Relaxed structures from a DFT study of Cl on O's site next to S on O's site in Ga2O3 (C2/m); on the O site with 3 Ga at 1.84 to 1.94 Å

They can include metastable forms, forms that only their symmetry keeps from distorting, and reference structures, such as a clean host or a free molecule. Many lattices were held, and may come from another functional. Learned potentials proposed many of the starting structures, and made any amorphous part.

A supercell with the defect (1 Cl, 68 Ga, 100 O and 1 S atoms, charge +1), relaxed in r2SCAN:
170
Lattice="-3.3507 -4.5598 -11.2842 -1.3888 -12.1593 5.641 -10.8679 6.0797 -5.6454" pbc="T T T"
Ga -13.544 1.523 -15.264
O -13.073 -4.553 -13.491
O -13.078 -1.518 -13.494
O -13.053 1.514 -13.502
Ga -10.19 -3.062 -12.938
Ga -10.185 -0.025 -12.942
O -9.179 -4.583 -12.669
O -9.189 -1.544 -12.64
Ga -13.414 -6.071 -12.344
Ga -13.436 -3.031 -12.342
Ga -13.424 0 -12.344
O -11.532 -6.072 -11.659
O -5.382 -4.566 -11.665
O -11.544 -3.034 -11.656
O -11.523 -0.004 -11.651
O -7.421 -6.102 -11.044
O -13.592 -7.599 -10.933
O -13.586 -4.562 -10.937
O -7.446 -3.068 -10.926
O -13.584 -1.514 -10.938
Ga -5.529 -6.084 -10.273
Ga -11.721 -4.538 -10.259
Ga -5.542 -3.038 -10.252
Ga -11.698 -1.52 -10.254
Ga -11.693 1.514 -10.259
Ga -11.742 -10.668 -10.228
Ga -11.763 -7.592 -10.247
Ga -8.957 -9.149 -10.107
O -9.861 -7.594 -10.015
O -3.629 -6.081 -9.954
O -9.818 -4.518 -9.974
Ga -8.862 -6.067 -9.892
O -9.796 -1.531 -9.91
O -9.777 1.508 -9.937
Ga -8.779 -3.036 -9.615
Ga -8.823 -0.019 -9.574
O -12.06 -12.178 -9.065
O -12.033 -9.126 -9.081
O -5.791 -7.623 -9.129
O -12.038 -6.068 -9.087
O -5.828 -4.546 -9.116
O -12.067 -3.032 -9.086
O -5.898 -1.53 -9.071
O -12.041 0.001 -9.095
O -12.018 3.04 -9.11
Cl -8.012 -9.191 -8.055
S -7.918 -6.079 -7.928
O -8.332 -12.213 -7.802
O -8.308 -2.958 -7.842
O -8.295 0.034 -7.832
Ga -5.455 -13.687 -7.304
Ga -5.441 -10.656 -7.296
Ga -11.569 -9.133 -7.312
Ga -5.479 -7.585 -7.303
Ga -11.564 -6.066 -7.316
Ga -5.469 -4.555 -7.308
Ga -11.583 -3.02 -7.317
Ga -5.436 -1.519 -7.297
Ga -11.562 0.011 -7.323
Ga -11.548 3.041 -7.337
O -4.453 -12.174 -7.001
O -10.556 -10.655 -7.027
O -4.485 -9.115 -6.993
O -10.56 -7.606 -7.037
O -4.473 -6.075 -6.995
O -10.573 -4.54 -7.019
O -4.446 -3.043 -7.015
O -10.573 -1.508 -7.022
O -10.555 1.523 -7.046
O -10.557 4.561 -7.048
Ga -8.671 -13.755 -6.676
Ga -2.536 -3.044 -6.709
Ga -8.666 -1.461 -6.675
Ga -8.661 1.539 -6.664
Ga -8.691 -4.402 -6.61
Ga -8.722 -10.822 -6.512
Ga -8.773 -7.539 -6.382
O -6.785 -13.692 -5.991
O -6.792 -10.683 -5.968
O -12.897 -9.126 -6.017
O -12.889 -6.081 -6.01
O -6.771 -1.5 -5.993
O -6.77 1.529 -5.985
O -6.764 -7.645 -5.894
O -6.748 -4.495 -5.926
O -8.861 -9.152 -5.274
O -2.7 -4.557 -5.313
O -8.842 -2.998 -5.266
O -2.688 -1.519 -5.316
O -8.826 0.009 -5.283
O -8.828 3.041 -5.281
O -8.848 -12.224 -5.212
O -8.848 -6.04 -5.174
Ga -6.924 -12.175 -4.556
Ga -13.065 -7.602 -4.622
Ga -6.918 -3.015 -4.595
Ga -6.938 0.009 -4.596
Ga -6.94 3.032 -4.583
Ga -6.907 -9.126 -4.543
Ga -6.924 -6.067 -4.54
O -5.027 -15.188 -4.295
O -5.028 -12.154 -4.258
O -11.145 -7.602 -4.301
O -11.172 -4.548 -4.271
O -5.023 -3.026 -4.262
O -11.158 -1.526 -4.281
O -5.035 0.003 -4.283
O -11.129 1.508 -4.317
O -5.017 -9.131 -4.236
O -5.033 -6.08 -4.242
Ga -4.05 -13.677 -3.973
Ga -4.021 -10.646 -3.961
Ga -4.034 -7.603 -3.98
Ga -4.035 -4.553 -4.025
Ga -10.177 -3.036 -3.958
Ga -4.024 -1.508 -4.029
Ga -10.165 -0.009 -3.983
Ga -10.174 3.038 -3.986
Ga -10.201 -9.135 -3.935
Ga -10.218 -6.065 -3.904
O -7.302 -10.639 -3.419
O -7.298 -7.598 -3.391
O -7.322 -4.536 -3.437
O -7.312 -1.514 -3.446
O -7.302 1.514 -3.43
O -3.523 -4.57 -2.27
O -3.52 -1.517 -2.273
O -3.551 -13.682 -2.214
O -3.55 -10.64 -2.192
O -9.687 -9.113 -2.191
O -3.565 -7.611 -2.206
O -9.692 -6.076 -2.166
O -9.694 -3.043 -2.194
O -3.556 1.495 -2.22
Ga -6.863 -4.547 -1.687
Ga -6.844 -1.532 -1.681
Ga -6.824 -10.635 -1.644
Ga -6.821 -7.586 -1.618
O -5.824 -12.157 -1.377
O -5.829 -9.113 -1.351
O -11.964 -4.562 -1.389
O -5.821 -3.048 -1.384
O -5.831 -6.045 -1.342
Ga -3.867 -3.04 -1.154
Ga -3.915 -12.163 -1.055
Ga -3.889 -6.08 -1.104
Ga -3.905 -0.027 -1.094
Ga -3.925 -9.122 -1.034
Ga -10.056 -7.603 -1.023
Ga -10.07 -4.557 -1.032
O -2.039 -9.113 -0.354
O -2.027 -6.08 -0.375
O -8.168 -4.568 -0.351
O -2.015 -3.047 -0.399
O -8.177 -7.606 -0.34
O -4.058 -4.553 0.237
O -4.087 -10.642 0.355
O -4.093 -7.583 0.368
O -10.236 -6.076 0.365
Ga -2.209 -10.637 1.043
Ga -2.198 -7.608 1.04
Ga -2.155 -4.574 1.01
O -6.423 -9.122 1.389
O -6.481 -6.148 1.353
Ga -5.427 -10.642 1.65
Ga -5.407 -7.62 1.694
O -2.539 -12.166 2.187
O -2.573 -9.121 2.206
O -2.49 -6.094 2.188
Ga -2.087 -12.165 3.966
